We ran r²SCAN on the (01-18) surface of ordered OsGe0.25Si0.75 (R-3m, rhombohedral) and found that its work function is 4.99 eV.
When AgGa5Se8 (P1, triclinic) is calculated with the study of doping limits (r2SCAN+rVV10, against HSE06's band edges), the p-type doping limit above the valence-band top is 0.58 eV, the n-type doping limit below the conduction-band bottom is 0.66 eV and the lower doping limit is 0.58 eV.
When Cu14MgO16 (P-1, triclinic) is calculated with r2SCAN+U+rVV10 (remark: the magnetic order is undecided), the net magnetic moment is 0.04 μB per atom.
When PbNb8O21 (P2/c, monoclinic) is calculated with r²SCAN, the density is 5.74 g/cm³, the energy above competing phases is 0 meV/atom and the cohesive energy is 6.60 eV/atom.
When lead aluminate (Cm, monoclinic) is calculated with r²SCAN, the electronic permittivity is 3.71, the lowest optical vibration at Γ is 42 cm⁻¹ and the highest vibration at Γ, with the longitudinal shift is 946 cm⁻¹.
When the (101) surface of Li3Rh4AgCd4Sn4 (P-42m, tetragonal) is calculated with RPBE (remark: relaxed again to a volume 8% larger than its try's), the adsorption energy of H by RPBE is -0.34 eV.
When CsLi2Sb (Pmmn) is calculated with r2SCAN+rVV10, the bulk modulus is 18 GPa.
We ran an optimally tuned hybrid (PBE-based) on AgHg2GaS4 (I-42m) and found that its tuned share of exact exchange at short range is 25.0 % and its spread of the Wannier function that it's tuned on is 2.30 Å².
We ran r²SCAN on the (001) surface of AgCu2PSe4 (I-42m, tetragonal) (remark: may be polar) and found that its surface energy is 0.64 J/m².
We ran r²SCAN on BiAsO3 (P2_1/c, monoclinic) and found that its density is 6.50 g/cm³ and its cohesive energy is 4.05 eV/atom.
We ran r²SCAN on ordered Ga0.5Al0.5F3 (R-3, rhombohedral) and found that its density is 3.94 g/cm³, its energy above competing phases is 4 meV/atom and its cohesive energy is 4.85 eV/atom.
When the (110) surface of CZSiS (Cmcm, orthorhombic) is calculated with r²SCAN, the surface energy is 0.16 J/m².